Within DFT (PBEsol), a neutral Mo vacancy in α-MoB2 (P6/mmm) (24-atom cell) (remark: doubtful: the average over energy may be far from the value at the Fermi level itself, and can even change the other way) is found to have a density of states N(E) averaged over approximately EF ± 0.4 eV of 0.443 states/eV per atom.

Within DFT (PBEsol), Ag substituting for Pt (site 1 of 2) in YRh2Pt (C2/m) (1 in 9) is found to have a density of states N(E) averaged over approximately EF ± 0.4 eV of 0.676 states/eV per atom.

A Br-for-S substitution (Br_S) (site 3 of 3) in a sheet of indium sulphide (1 in every 12 substituted) was studied in hybrid DFT (HSE06) (remark: doubtful), where its workfunction equals 4.23 eV.

cerium monoxide (Fm-3m) was studied in DFT (PBEsol), where its density of states N(E) averaged over approximately EF ± 0.2 eV equals 1.434 states/eV per atom and its mean magnitude of the group velocity on the Fermi surface equals 1.732 10⁵ m/s.

Within DFT (r2SCAN), the (010) surface of Sc3BiS6 (P21/m) (7.5 Å film) is found to have a computed bandgap energy of 1.91 eV.

Within r2SCAN+SOC, a neutral vacancy on the In sublattice (V_In) in In2ScZn (Cmcm) (32-atom host supercell) is found to have a density of states N(E) averaged over approximately EF ± 0.4 eV of 0.458 states/eV per atom.

Within GAM, alpha-copper(I) tetrabromoaluminate(101) surface (5.0-Å-thick slab) (remark: doubtful: it includes the strain energy of another functional's geometry) is found to have a surface energy σ of 0.08 J m⁻².

Within DFT (r2SCAN), Cs2F4V(100) surface (I4/mmm) (4.2-Å-thick slab) (remark: not the ground state) is found to have a max. atomic spin moment ms of 2.373 Bohr magnetons.

The (110) surface of Pb4SnSSe4 (I4/m) (13.5 Å film) was studied in DFT (PBEsol), where its computed minimum direct energy gap equals 0.636 eV.

Within DFT (r2SCAN), neutral interstitial O (O_i) in double perovskite Cl6Cs2NaSb (Fm-3m) (30-atom host supercell, chemical potentials taken from the elemental phases) is found to have a ΔEf of 0.97 eV.

CsCuCdSe2 (Cmme) was studied in DFT (r2SCAN), where its bulk modulus B0 equals 20 GPa.

Within DFT (r2SCAN), Bi4As3 (R-3m) (remark: doubtful) is found to have a density of states N(E) averaged over approximately EF ± 0.4 eV of 0.509 states/eV per atom.

A neutral vacancy on the Ca sublattice (V_Ca) in Ag4Al5Ca2 (Fmmm) (33-atom host supercell) was studied in vdW-DF2, where its density of states N(E) averaged over approximately EF ± 0.4 eV equals 0.368 states/eV per atom.

PbSSnTe (Pmm2) was studied in DFT (PBEsol), where its ΔEf equals -0.38 eV per atom.

A neutral vacancy on the Au sublattice (V_Au) (next to 9 Au, 1 La and 4 Zn) in Au7LaZn5 (C2) (26-atom host supercell, chemical potentials taken from the elemental phases) was studied in DFT (r2SCAN), where its ΔEf equals 0.72 eV.

An O-for-N substitution (O_N) (site 6 of 8) in Al2N8Si3Zn3 (Pm) (1 in every 16 substituted) was studied in hybrid DFT (HSE06) (remark: doubtful: it includes the strain energy of another functional's geometry), where its ΔE_sub equals -0.60 eV.

Within DFT (LDA), Al2Sc(10-10) surface (P63/mmc) (4.6-Å-thick slab) (remark: doubtful: it includes the strain energy of another functional's geometry) is found to have a surface energy σ of 1.47 J m⁻².

Within PBEsol+DMFT, Hg substituting for Ga in Ti2GaN (P63/mmc) (1 in 8) is found to have a largest local d moment surviving at long times in the paramagnet of 0.118 Bohr magnetons and a maximum equal-time d-shell moment of 1.555 Bohr magnetons.

Within r2SCAN+D4, a neutral Cd vacancy (site 3 of 4) in Cd4ZnSe2Te3 (Imm2) (30-atom cell, from the pure elements) (remark: doubtful: it includes the strain energy of another functional's geometry) is found to have a ΔEf of 2.94 eV.

A15 AuTa3 (Pm-3n) was studied in vdW-DF2, where its density of states N(E) averaged over approximately EF ± 0.4 eV equals 1.126 states/eV per atom.

Within r2SCAN+D3(BJ), HfO4Sn(010) surface (P2/c) (11.5-Å-thick slab) is found to have a surface energy σ of 1.83 J m⁻².

A Sb-for-S substitution (Sb_S) (next to 2 Cr) in CrLaS3 (Pnma) (1 in every 24 substituted) was studied in BEEF-vdW (remark: doubtful: it includes the strain energy of another functional's geometry), where its ΔE_sub equals 2.83 eV.

Within SOGGA, Ag5Pt5Sr2 (Pmmm) is found to have a density of states N(E) averaged over approximately EF ± 0.4 eV of 0.407 states/eV per atom.

Within DFT (PBEsol), a neutral As-on-Se antisite (As_Se) in AsS2SeSn4 (P2/m) (32-atom host supercell, chemical potentials taken from the elemental phases) is found to have a ΔEf of 0.84 eV.